orthorhombic TeO2 (P2_12_12_1, orthorhombic) (wavelength: 532) was studied in hybrid DFT (HSE06), where its real part of the complex refractive index at 532 nm from HSE06 bands equals 2.19 and its double refraction at 532 nm calculated from HSE06 hybrid-functional bands equals 0.088.